formula, space group, method, difference between the direct and fundamental band gaps (HSE06+SOC) [eV], Eg(HSE06) − Eg(HSE06+SOC) [eV]
SrSiTeO6, P312, HSE06 with spin-orbit coupling, 0.18, 0.00
ZrSi2O6, C2/c, HSE06 with spin-orbit coupling, 0.09, 0.00
cubic boron monoarsenide, -, HSE06 with spin-orbit coupling, 2.15, 0.08
BiCuP2S6, R-3, HSE06 with spin-orbit coupling, 0.29, 0.67